* gas-phase reaction GaF3(CO) → GaF3 + CO: a collision-limit estimate on ωB97M(2)//PBE0-D3(BJ) (remark: not checked against measurements) log₁₀ of the upper-bound high-pressure-limit rate coefficient in s⁻¹ at 200 °C 11.3, log₁₀ of the upper-bound high-pressure-limit rate coefficient in s⁻¹ at 300 °C 12.2, log₁₀ of the upper-bound high-pressure-limit rate coefficient in s⁻¹ at 400 °C 12.8
* gas-phase reaction W(OtBu)5 → W(OH)(OtBu)4 + Me2C=CH2: PBE0-D3(BJ) (remark: not checked against measurements) reaction enthalpy at 298 K 54.5 kJ mol⁻¹, ΔS_rxn at 298 K and 1 bar 195 J/(mol K)
* gas-phase dissociation RhMe(CO)2⁺ → RhMe(CO) + CO⁺: ωB97M-V//ωB97X-D3(BJ) (remark: not checked against measurements) energy of dissociation at 0 K 7.92 eV
* e + Mo(CO)₃(PF₃) → PF₃ + Mo(CO)₃+ + 2e (dissociative ionization, gas phase): B2GP-PLYP-D3(BJ)//ωB97X-D3(BJ) (remark: not checked against measurements) thermochemical threshold at 0 K 9.81 eV
* MgO (Fm-3m), Ge on Mg's site: G0W0@r2SCAN + r2SCAN relaxation energies (remark: the host's gap may be too narrow; not converged with the cell's size; not checked against measurements) E(2+/0) - E_VBM 4.82 eV
* the gas-phase reaction AsCl → As + Cl: PBE0-D3(BJ) initial-state As-Cl bond length for the ligand that is lost 2.145 angstrom, overall Wiberg-Mayer bond order between the leaving ligand and the rest of the complex 1.14, relaxed force constant of the dissociating bond 260 N/m, Q_Bader(L), L = leaving ligand, reactant geometry -0.47 e, vertical electronic dissociation energy (unrelaxed fragments) 318 kJ mol⁻¹
* adsorbate-free Mo(110), surface Mo atom (bonded to 10 Mo, and to Cl of the adsorbate; level with the adsorbate-free surface's top heavy atom; one of 8 alike) beside reacted MoOCl4 (split into ClMoO (on Mo) and 3 × Cl (on Mo)), coverage = 0.89/nm2: r2SCAN+rVV10 (remark: other products may be lower) smallest bond length d(Mo–Mo) 2.63 angstrom, maximum Mo–Mo bond length 3.20 angstrom, r(Mo_surf–Cl_ads) 2.51 angstrom
* hcp Ru (213̄1) twin grain boundary with P solute atoms, number of solute atoms per unit GB area = 1.07 nm⁻²: r2SCAN (remark: this method missed its lab check) minimum segregation energy over all sites, relative to the most stable bulk Ru site (negative if bound) -2.00 eV
* a parallel bilayer of MoS2 midway between AbA BcB and AbA CaC stacking, under a vertical pressure of 8 GPa, sites lettered from the bottom, anions in capitals: optB86b-vdW (remark: not checked against measurements; sensitive to the choice of valence shells) relative enthalpy ΔH with respect to AbA BcB stacking 59.75 meV per unit cell, vertical separation between the closest atomic planes of neighboring layers 2.632 angstrom
* CHC adsorbed on Rh(111) precovered with 6.0 CH3C per nm², 1.01 nm² cell: RPBE//rev-vdW-DF2 (remark: the same calculation in rev-vdW-DF2 missed its lab check on clean surfaces) formation energy referenced to gas-phase CH₄ and H₂ 3.80 eV, adsorption energy penalty vs. the clean surface (positive = weaker binding) 0.60 eV
* GaP (F4̄3m, No. 216), B substituting for Ga at the (110) antiphase boundary, slid along the fault plane from the ideal geometry, net charge 0, vs. the equivalent bulk site: HSE06 on r2SCAN geometries (VASP) (remark: not checked against measurements; the reference site may not be converged) site energy at 0.9 Å from the fault center with 3 P and 1 Ga neighbors -0.195 eV, E_seg (2.9 Å from the fault midplane, coordinated by 4 P) 0.169 eV
* N₂OSi₂ (Cmc2₁, No. 36), Hᵢ, charge 0, spin 1/2, about Cs symmetry, nucleus: O with 2 Si at 1.62 Å, 2.34 Å from the atom with the most spin: DD-PBE0 on HSE06 geometries (remark: this charge is never the stable one) isotropic ¹⁷O HFCC -22.7 MHz, anisotropic ¹⁷O hyperfine coupling constant b (A∥ = a + 2b) -5.28 MHz, ¹⁷O quadrupolar coupling constant CQ -5.46 MHz, net spin within the atom's Voronoi cell 0.029 electrons